Simulation summary

CsF5Pb2 (I4/mmm) (+1.6% strain applied along the [100] axis) was studied in r2SCAN (remark: without LO-TO splitting), where its highest optical phonon frequency at Γ equals 313 cm-1. I6NaRbTe (P312) was studied in PBEsol, where its E_form equals -0.85 eV/atom.